First-principles data

r2SCAN meta-GGA predicts that Ti$_3$TaN$_2$ (Imm2, no. 44) has a volume of 12.8 Å3/atom.
rVV10 predicts that Zr$_3$S$_2$Se$_2$Te$_2$ (C2/m, no. 12) has a volume of 27.5 Å3/atom.
MS2 gives γ-molybdenum monocarbide (under biaxial strain of +1% in the (10$\bar{1}$0) plane) a volume of 10.5 Å3/atom.
SG4 predicts that MgCd$_3$S$_3$Se (P3m1, no. 156) (at p = 1 GPa) has a volume of 24.6 Å3/atom.
HSE06 hybrid DFT gives Au2InPdSb2 (R3m) a volume of 23.0 Å3/atom.
r2SCAN meta-GGA predicts that BaHfAs2O8 (P-3) has a volume of 15.5 Å3/atom.
r2SCAN+D3(BJ)-ATM predicts that CaMgO2 (Pmmn) (+0.8% biaxial strain in the (001) plane) has a volume of 11.6 Å3/atom.
AM05 predicts that In$_8$P$_4$As$_3$Sb (P3m1, no. 156) has a volume of 27.7 Å3/atom.